First-principles data

* HfWO4 [Cmmm]: LAK (remark: doubtful: it includes the strain energy of another functional's geometry) energy of formation -2.78 eV per atom
* TiHf2Mg [Pmm2]: PBE (remark: doubtful: it includes the strain energy of another functional's geometry) energy of formation 0.16 eV per atom
* InSbSeTe2, sheet: LAK energy of formation -0.25 eV per atom
* zincblende Si0.5Ge0.5: WC energy of formation 0.02 eV per atom
* boron subarsenide (B6As): PET-MAD-S 1.6+D3(BJ) (machine-learned potential) energy of formation -0.21 eV per atom
* NbO2 [I4_1/amd]: vdW-DF2 energy of formation -2.81 eV per atom [expt.: NbO2 (I41/a): formation enthalpy = -796.2 kJ/mol, or -2.751 eV/atom (298 K)]
* NbSrSbS6 [P312]: LDA energy of formation -0.91 eV per atom
* ordered Mg0.5Zn1.5CuO3 [R3]: PBEsol (remark: doubtful: it includes the strain energy of another functional's geometry) energy of formation -1.24 eV per atom